DFT (PBEsol) predicts that Ag2Cu2In3Sn (Pmm2) has a density of states within about 0.2 eV of the Fermi level of 0.326 states/eV per atom.

Buckingham (force field) gives anatase titanium dioxide an elastic Debye temperature of 577.8 K. Measurements on TiO2 (phase not stated) find a Debye temperature of 760 K (limit as T approaches 0 K).